DFT results

LaSbScTe (R3m) was studied in DFT-PBEsol, where its bulk modulus equals 64 GPa.